Simulation summary

Calculations on one He atom captured by the Al monovacancy in intermetallic TiAl₃ (#139) (energetically most favorable Al site) with RPBE on rescaled r2SCAN geometries (remark: not checked against measurements) yield a log10 of the vacancy concentration per host atom required to trap 50% of the He at 100 °C of -34.6, a log10 of the vacancy concentration per host atom required to trap 50% of the He at 400 °C of -19.6 and a log10 of the vacancy concentration per host atom required to trap 50% of the He at 800 °C of -12.7. With r2SCAN, we obtain for the He–vacancy complex in Pt (#225) (remark: not checked against measurements; run without spin, though r2SCAN would give the crystal moments) a log10 of the vacancy concentration per host atom required to trap 50% of the He at 100 °C of -50.6, a log10 of the vacancy concentration per host atom required to trap 50% of the He at 400 °C of -27.7 and a log10 of the vacancy concentration per host atom required to trap 50% of the He at 800 °C of -17.2. Calculations on one He atom captured by the Ti monovacancy in TiAlN₂ (titanium aluminum nitride) (#141) with RPBE on rescaled r2SCAN geometries (remark: not checked against measurements; the lone vacancy reconstructs, with one Al atom moved from its own site to a site of Ti) yield a log10 of the vacancy concentration per host atom required to trap 50% of the He at 100 °C of -51.5, a log10 of the vacancy concentration per host atom required to trap 50% of the He at 400 °C of -28.6 and a log10 of the vacancy concentration per host atom required to trap 50% of the He at 800 °C of -18.0. Calculations on He trapped at a vacancy of Mo in Mo3Si (Pm-3n) with r2SCAN (remark: not checked against measurements) yield a log10 of the vacancy concentration per host atom required to trap 50% of the He at 100 °C of -56.7, a log10 of the vacancy concentration per host atom required to trap 50% of the He at 400 °C of -31.4 and a log10 of the vacancy concentration per host atom required to trap 50% of the He at 800 °C of -19.7.